Simulation summary

* CsAsO₃ [Pmmn]: r²SCAN ε_s 8.2